## Ag₂SbTe (space group Amm2, no. 38)
r²SCAN results
D_calc: 8.05 g/cc